Calculated properties

When a surface O atom (bonded to H and Si, and to Mg of the adsorbate; donating an H bond to O; 0.1 Å below the adsorbate-free surface's top heavy atom) beside intact adsorbed bis(N,N'-diisopropylacetamidinato)magnesium on (101)-oriented α-cristobalite SiO2 with a single-silanol surface concentration of 4.9 × 10¹⁴ cm⁻² (adsorption density 0.61 nm⁻²) is calculated with PBEsol ΔSCF on r2SCAN+rVV10 geometries (remark: its lab check passed, but had no case like this; at best metastable, as a reacted form is lower), the core-level O 1s binding energy (from the vacuum level of the adsorbate-free surface, calibrated to one measured line) is 538.54 eV and the core-level O 1s binding-energy shift (relative to the substrate's own line) is 0.60 eV. We ran PBEsol ΔSCF on r2SCAN+rVV10 geometries on an O atom (bonded to C, and to Al of the surface) of intact adsorbed acetic acid on hydroxylated (0001)-oriented α-Al2O3 slab with 5.1 singly coordinated and 5.1 bridging OH groups per nm² (adsorption density 0.73 nm⁻²) (remark: a bond of the surface opens) and found that its core-level O 1s binding energy (from the vacuum level of the adsorbate-free surface, calibrated to one measured line) is 539.25 eV and its core-level O 1s binding-energy shift (relative to the substrate's own line) is 2.74 eV. When a surface O atom (bonded to H and 2 Hf; donating an H bond to O; 0.5 Å below the adsorbate-free surface's top heavy atom) beside reacted acetic acid (split into C2H3O2 (on Hf) and H (on O)) on bare a-HfO2 (adsorption density 0.84 nm⁻²) is calculated with PBEsol ΔSCF on r2SCAN+rVV10 geometries (remark: its lab check passed, but had no case like this; one small patch, and a learned potential made the glass; other products may be lower), the core-level O 1s binding energy (from the vacuum level of the adsorbate-free surface, calibrated to one measured line) is 536.45 eV and the core-level O 1s binding-energy shift (relative to the substrate's own line) is 0.68 eV.